Simulation summary

| crystal | space group | case | method | remark | result |
|---|---|---|---|---|---|
| Si vacancy with added 3 H near the interface of SiO2 on 4H-SiC(11-20) | - | d = 2.3 Å into 4H-SiC from interface 1 | r2SCAN meta-GGA | one site in one model; the defect moves or rebonds away from this site; its rebonding leaves an atom further out short of a bond; not checked against measurements | binding energy (positive if bound) relative to 3 free H atoms (Fermi level at the VBM of 4H-SiC) 9.05 eV; binding energy (positive if bound) relative to 3 free H atoms (Fermi level at mid-gap of 4H-SiC) 11.26 eV |
| homogeneous gas reaction in which RuHCl3 and BH3 swap ligands to yield RuH2Cl2 and BH2Cl | - | - | PBE0-D3(BJ)//ωB97X-D3(BJ) | not checked against measurements; a ground state's spin is unsure | 298 K reaction enthalpy -101.0 kJ/mol |
| NiSi | Pnma | C_Ni–O_Ni defect pair, with both C and O off-center,, MnP-type, 96 sites, relaxed pair distance 2.78 Å, unrelaxed site spacing 2.65 Å, sharing no host nearest neighbours, C neighbours 4 Si + 1 Ni, O neighbours 3 Si | PBEsol on rescaled r²SCAN geometries | not checked against measurements; may include binding to the vacancies beside the guests; the interaction reaches far, so further shells and periodic images may matter | binding energy (positive for attraction) 0.699 eV |
| zinc-blende GaP | F-43m | K dopant on a Ga site | HSE06 hybrid DFT | a further charge may be stable | maximum stable charge state 0.00 e; lowest charge state that is stable -2 e |
| α-cristobalite SiO2(101) slab with 4.9 single Si–OH groups per square nanometer of surface | - | reaction O-Si(SiCl3)Cl2* + H2O → O-SiCl2(OH)* + SiHCl3 (co-reactant's ligand exchange; following O-H* + Si2Cl6 → O-Si(SiCl3)Cl2* + HCl; the grafted Si is bonded to one O of the surface; SiCl3 = trichlorosilyl), in-plane supercell area of 1.63 nm² | HSE06-D3(BJ)//r²SCAN+rVV10 with a ωB97M-V cluster correction | not checked against measurements | binding energy of the reactant to the surface (negative if bound) -0.68 eV |
| hexagonal La2O3 | P-3m1 | Al on La's site next to Sr on La's site, charge 0, spin 1/2, about C1 symmetry, nucleus: La with 7 O at 2.36 to 2.78 Å, 2.71 Å from the atom with the most spin | HSE06 hybrid DFT | a lower, rearranged state exists | Voronoi atomic spin population ρ -0.005 electrons; p-orbital spin population in the atom's PAW sphere -0.001 electrons; atomic d spin population ρ_d (PAW sphere) -0.002 electrons; N_f↑ − N_f↓ in the atom's PAW sphere -0.001 electrons |
| aqueous-phase complexation reaction Zr(OH)4(H2O)2 + C9H7NO ⇌ Zr(C9H6NO)(OH)3(H2O) + 2 H2O | - | ligand, in any protonation state: 8-hydroxyquinolinate | PBE0-D3(BJ)/SMD//B3LYP-D4 with 12 explicit outer waters | not checked against measurements, and ωB97M-V/SMD's mean absolute error on binding constants is 2.5 log units | log10(K_eq) at T = 25 °C 10.1 |
| anatase TiO2 | I41/amd | Mg on Ti's site next to N on O's site, charge 0, spin 1/2, about Cs symmetry, nucleus: O with 1 N at 1.36 Å and 3 Ti at 2.06 to 2.60 Å, 1.36 Å from the atom with the most spin | PBEsol on HSE06 geometries | - | isotropic ¹⁷O HFCC -14.4 MHz; anisotropic part b of the ¹⁷O hyperfine interaction (A∥ = a_iso + 2b) -52.8 MHz; C_Q(¹⁷O) -9.34 MHz; Voronoi atomic spin population ρ 0.307 electrons |
| individual Rh adatom on Rh(111) with a 25% monolayer coverage of N | - | - | DFT (PBEsol) | the same calculation in r2SCAN+rVV10 missed its lab check on metal adatoms; the added element's arrangement is assumed | E_ads (vs. isolated atom, negative = bound) -6.318 eV |
| HfO2 (amorphous, surface OH: 6.7 nm⁻²) | - | band of the Hf-O stretch of OH bonded to Hf (2 modes per cell), in-plane cell area of 1.2 nm² | DFT (PBEsol) | not checked against measurements; one small patch, and a learned potential made the glass | per-cell infrared absorption intensity for light polarized normal to the surface 41 km/mol |
| amorphous Ga-Zn oxide (Ga:Zn = 1:2) | - | Zn atom (bonded to 4 O at 1.95 to 2.08 Å), defect-free, quenched sample 7 | r2SCAN meta-GGA | such values missed their lab check; a learned potential made the glass; the sign means little, as η is near 1 | C_Q (e²qQ/h) of ⁶⁷Zn 14.5 MHz; asymmetry parameter of the nuclear quadrupole interaction 0.95 |
| thermally activated (plasma-free) ALD of Ti5Si3 on Ti5Si3(0001) exposing both Si and Ti, exposures in the order TiCl4, SiCl4, H2 | - | doses: 10 Pa for 2 s then 100 Pa for 10 s then 100 Pa for 10 s, with 5 s purges | a mean-field microkinetic model on RPBE//rev-vdW-DF2 (worse than guessing on published processes) | this model missed its lab check; some by-products' volatility is assumed; no growth of Ti5Si3; that may be false, as this functional puts deposition too far uphill | net per-cycle Si growth at 100 °C 0.00 atoms/nm²; net per-cycle Ti growth at 100 °C 0.00 atoms/nm²; net per-cycle Si growth at 200 °C -0.030 atoms/nm²; net per-cycle Ti growth at 200 °C -0.050 atoms/nm² |
| amorphous In-Ga-Zn-O (In:Ga:Zn = 1:4:1) | - | Zn atom (bonded to 3 O and 1 H; to 4 O without the defect; 1.92 Å from the defect) at an O vacancy holding one H (charge -1; as H on metal; the missing O was bonded to 1 In, 2 Ga and 1 Zn; nearest metals Zn at 2.1 Å, In at 2.2 Å, Ga at 2.2 Å, Ga at 2.8 Å and Zn at 3.1 Å) | r2SCAN meta-GGA | not checked against measurements; a learned potential made the glass; it may ionize in a larger cell; metals trap two of the electrons, and in HSE06 such forms are almost never as stable as charge +1; without the cell's charged background, about 0.2 eV higher per unit of positive charge; with the core hole its sign may differ | Zn 1s binding energy shift without final-state effects, relative to the Zn average in the defect-free film 0.17 eV; defect-induced initial-state shift in the Zn 1s binding energy of the same atom 0.56 eV |
| O-doped wurtzite Al0.75Sc0.25N with O on 6.25% of anion sites and charge-compensating vacancies on 2.08% of cation sites | - | (0001) layer, -1% biaxial strain, one quasi-random Al35Sc12N45O3 structure, lowest polarization-inversion path found with no constraint on the path, 48 formula units | HSE06 on r²SCAN+rVV10 geometries | not checked against measurements | transition-state energy for polarization switching, relative to the initial polar state 69.8 meV per formula unit |
| beta-Ga2O3 | - | S dopant on an O site, charge +1, spin 1/2, on the O site with 3 Ga at a mean 1.91 Å, about C1 symmetry, nucleus: O with 3 Ga at 1.85 to 1.92 Å, 3.24 Å from the atom with the most spin | r²SCAN on HSE06 geometries | this charge is never the stable one | C_Q(¹⁷O) 6.71 MHz; Voronoi atomic spin population ρ 0.033 electrons |
| an O vacancy near the interface of amorphous ZrO2 on amorphous Al2O3 | - | 0.0 Å into the amorphous Al2O3 from interface 1, at a site bonded to 2 Al + 1 Zr | r2SCAN meta-GGA | one site in one model; shallow levels aren't counted; a lower structure may be missing | thermodynamically stable charge state with E_F at the valence band maximum of amorphous ZrO2 2 e; defect charge state with the Fermi level at the conduction band edge of amorphous ZrO2 0.00 e |
| ordered In0.25Al0.75P | P-43m | Re dopant on an In site, atomically ordered alloy | DD-RSH-CAM | - | shortest Re–P separation, defect charge -1 2.32 Å; Re dopant offset from the lattice site at q = -1 0.07 Å |
| amorphous In-Ga-Zn-O (In:Ga:Zn = 5:1:3) | - | In atom (bonded to 6 O; 2.61 Å from the defect) at two interstitial H from a split H2 (charge 0; as one H on metal and a hydroxyl; the metals nearest to either H are Zn at 1.7 Å, Zn at 2.0 Å, In at 2.5 Å, In at 2.6 Å and In at 2.6 Å) | r2SCAN meta-GGA | such values missed their lab check, which had only other elements; a learned potential made the glass; the sign means little, as η is near 1 | quadrupole coupling constant C_Q of ¹¹⁵In 163 MHz; asymmetry parameter of the nuclear quadrupole interaction 0.92 |
| gaseous CH2ClI | - | name: chloroiodomethane | G0W0@ωB97X-D3(BJ)//ωB97X-D3(BJ) | - | BE of occupied level 1 (levels counted from the highest, degeneracies grouped) 10.0 eV; BE of occupied level 2 (levels counted from the highest, degeneracies grouped) 11.4 eV; BE of occupied level 3 (levels counted from the highest, degeneracies grouped) 11.8 eV; BE of occupied level 4 (levels counted from the highest, degeneracies grouped) 14.0 eV; BE of occupied level 5 (levels counted from the highest, degeneracies grouped) 15.3 eV; BE of occupied level 6 (levels counted from the highest, degeneracies grouped) 16.6 eV |
| TaC | Fm-3m | Mg dopant on a Ta site, chemical potentials bounded by the elemental phases or spontaneous vacancy formation, competing compounds not considered | PBEsol on r²SCAN geometries | not checked against measurements | dissolution energy of Mg from bulk Mg (Ta-rich) 0.66 eV; dissolution energy of Mg from bulk Mg (C-rich) 0.23 eV |
| amorphous In-Ga-Zn-O (In:Ga:Zn = 4:1:1) | - | In atom (bonded to 6 O; 2.35 Å from the defect) at interstitial H (charge +1; as a hydroxyl; nearest metals In at 2.4 Å, In at 2.6 Å, In at 2.7 Å, Ga at 2.8 Å and Ga at 2.8 Å) | r2SCAN meta-GGA | such values missed their lab check, which had only other elements; a learned potential made the glass; includes a lasting rearrangement of the glass | quadrupole coupling constant C_Q of ¹¹⁵In -205 MHz; asymmetry parameter of the nuclear quadrupole interaction 0.22 |
| amorphous In-Ga-Zn-O (In:Ga:Zn = 1:3:2) | - | Zn atom (bonded to 4 O; 3.29 Å from the defect) at an O vacancy (charge +2; the missing O was bonded to 3 Ga and 1 Zn; nearest metals Ga at 2.1 Å, Ga at 2.3 Å, Ga at 2.3 Å, Zn at 2.4 Å and Ga at 3.0 Å) | r2SCAN meta-GGA | such values missed their lab check; a learned potential made the glass | C_Q (e²qQ/h) of ⁶⁷Zn 46.9 MHz; asymmetry parameter of the nuclear quadrupole interaction 0.17 |
| diamond cubic Si | Fd-3m | S–Pt complex (S_Si–Pt_Si), charge +1, spin 1/2, about C1 symmetry, nucleus: Si with 4 Si at 2.35 to 2.37 Å, 5.92 Å from the atom with the most spin | DD-PBE0 on HSE06 geometries | - | Voronoi atomic spin population ρ 0.028 electrons |
| gas-phase reaction Al(CH3)2Cl + CH3CH2OH → Al(CH3CH2O)(CH3)2 + HCl | - | - | collision-limit rate theory on ωB97M-V//ωB97X-D3(BJ) | this method missed its lab check on rates; no saddle was found, and the real rate may be far lower | common logarithm of an upper bound on the high-pressure-limit reaction probability per collision at 100 °C -4.8; common logarithm of an upper bound on the high-pressure-limit reaction probability per collision at 200 °C -4.0; common logarithm of an upper bound on the high-pressure-limit reaction probability per collision at 300 °C -3.5; common logarithm of an upper bound on the high-pressure-limit reaction probability per collision at 400 °C -3.2 |